[r²SCAN] Mg4LaZn8 (space group C2/m), neutral Zn vacancy (site 2 of 4), 26-atom cell, from the pure elements: formation energy = 1.15 eV
[DFT-LDA] InGa3Al2Sb6 (space group C2), neutral Ga-on-Al antisite (site 2 of 2), 36-atom cell, from the pure elements (remark: doubtful: it includes the strain energy of another functional's geometry): formation energy = 0.12 eV
[MACE-MPA-0 (machine-learned potential)] MoCrPt14 (space group P4/mmm), neutral vacancy on the platinum sublattice (V_Pt) (site 3 of 5), 32-atom cell, from the pure elements: formation energy = 1.39 eV
[GGA-PBEsol] Pt2CuAl (space group Pmmm), neutral Al vacancy, 32-atom cell, from the pure elements (remark: doubtful): formation energy = 3.31 eV
[r²SCAN+SOC] ordered Si0.5Ge0.25Sn0.25 (space group R3m), neutral vacancy on the germanium sublattice (V_Ge) (site 1 of 2), 32-atom cell, from the pure elements (remark: doubtful: it includes the strain energy of another functional's geometry): formation energy = 1.86 eV
[PET-OMat-S (machine-learned potential)] TaPd2Cu (space group I4/mmm), neutral copper-on-palladium antisite defect (Cu_Pd), 32-atom cell, from the pure elements: formation energy = 1.11 eV
[HSE] CoAl6Ge2 (space group P31m), neutral aluminum-on-germanium antisite defect (Al_Ge), 27-atom cell, from the pure elements (remark: doubtful: it includes the strain energy of another functional's geometry): formation energy = 0.24 eV
[DFT-LDA] CaCo2SiGe (space group I4mm), neutral Ge vacancy, 25-atom cell, from the pure elements (remark: doubtful: it includes the strain energy of another functional's geometry): formation energy = 3.64 eV
[r²SCAN] ZrAuZn2 (space group F-43m), neutral Zn vacancy (next to 4 Zn and 4 Zr), 32-atom cell, from the pure elements: formation energy = -0.09 eV
[GGA-PBEsol] Hf2TiInN (space group P4/mmm), neutral vacancy on the nitrogen sublattice (V_N), 30-atom cell, from the pure elements: formation energy = 3.85 eV
[r²SCAN+rVV10] Nb2Mn3Rh (space group P6_3/mmc), neutral vacancy on the manganese sublattice (V_Mn), 36-atom cell, from the pure elements: formation energy = 2.27 eV
[vdW-DF3-opt2] Ba2Pt4NiGe3 (space group P-4m2), neutral vacancy on the germanium sublattice (V_Ge) (4-fold site), 30-atom cell, from the pure elements (remark: doubtful: it includes the strain energy of another functional's geometry): formation energy = 1.71 eV
[DFT-LDA] CdTiTeO6 (space group P312), neutral vacancy on the oxygen sublattice (V_O), 27-atom cell, from the pure elements (remark: doubtful: it includes the strain energy of another functional's geometry): formation energy = 2.91 eV
[r²SCAN] HfGe3O8 (space group P2/m), neutral interstitial lithium atom (Li_i), 48-atom cell, from the pure elements: formation energy = -0.16 eV
[GGA-PBEsol] YSc6InN8 (space group C2/m), neutral indium-on-scandium antisite defect (In_Sc) (site 1 of 3), 32-atom cell, from the pure elements: formation energy = 4.50 eV
[PET-MAD-S 1.6 (machine-learned potential)] RhAu2Bi4 (space group C2/m), neutral vacancy on the gold sublattice (V_Au) (next to 6 Bi and 2 Rh), 28-atom cell, from the pure elements: formation energy = 0.04 eV
[OFR2] ScZrTiAl (space group P4/nmm), neutral zirconium-on-titanium antisite defect (Zr_Ti), 32-atom cell, from the pure elements (remark: doubtful: it includes the strain energy of another functional's geometry): formation energy = -0.07 eV
[HSE] Ta3Ru (space group Pm-3n), neutral vacancy on the tantalum sublattice (V_Ta), 32-atom cell, Ta-rich (remark: doubtful: it includes the strain energy of another functional's geometry): formation energy = 4.11 eV
[r²SCAN+D3(BJ)] Ca2InGa3Al4 (space group P-4m2), neutral aluminum-on-gallium antisite defect (Al_Ga) (4-fold site), 40-atom cell, from the pure elements: formation energy = 0.22 eV
[HSE] Ta5Al3 (space group Fmmm), neutral Al vacancy (9-fold site), 32-atom cell, Al-rich (remark: doubtful: it includes the strain energy of another functional's geometry): formation energy = 2.87 eV
[SevenNet-0 (machine-learned potential)] Sr3Mg2 (space group P4/mmm), neutral Sr vacancy (site 3 of 4), 40-atom cell, Mg-rich: formation energy = 0.98 eV
[r²SCAN] HfPtGe (space group Pnma), neutral interstitial hydrogen atom (H_i), 24-atom cell, from the pure elements: formation energy = 0.63 eV
[r²SCAN] V6SiC3 (space group P21/m), neutral V-on-Si antisite, 40-atom cell, from the pure elements: formation energy = 2.28 eV
[MACE-MPA-0 (machine-learned potential)] Pb2SeTe (space group Pmm2), neutral Te vacancy, 32-atom cell, from the pure elements: formation energy = 1.61 eV
[r²SCAN] MgHg4SeTe4 (space group Imm2), neutral Hg vacancy (site 4 of 4), 30-atom cell, from the pure elements: formation energy = 1.92 eV
[GGA-PBEsol] FeCo2S4 (space group I4_1/amd), neutral vacancy on the sulfur sublattice (V_S), 28-atom cell, from the pure elements (remark: doubtful: the cell isn't fully relaxed): formation energy = 3.22 eV
[OFR2] Sr2NiAuN (space group P4/mmm), neutral vacancy on the nitrogen sublattice (V_N), 30-atom cell, from the pure elements (remark: doubtful: it includes the strain energy of another functional's geometry): formation energy = 3.21 eV
[HSE] Fr2SiCl6 (space group Fm-3m), neutral vacancy on the francium sublattice (V_Fr), 36-atom cell, from the pure elements (remark: doubtful: it includes the strain energy of another functional's geometry): formation energy = 6.14 eV
[GGA-PBEsol] Ta2PtAl3 (space group R-3m), neutral Pt-on-Al antisite, 24-atom cell, from the pure elements: formation energy = -0.11 eV
[HSE] Y2MnPt3Al4 (space group P-4m2), neutral vacancy on the aluminum sublattice (V_Al) (site 2 of 3), 30-atom cell, from the pure elements (remark: doubtful: it includes the strain energy of another functional's geometry): formation energy = 2.37 eV
[GGA-PBEsol] SrPdNiZn (space group R3m), neutral zinc-on-palladium antisite defect (Zn_Pd), 32-atom cell, from the pure elements: formation energy = 0.50 eV
[r²SCAN] La2Pd4P3 (space group C2), neutral phosphorus-on-palladium antisite defect (P_Pd) (4-fold site), 36-atom cell, from the pure elements: formation energy = 2.24 eV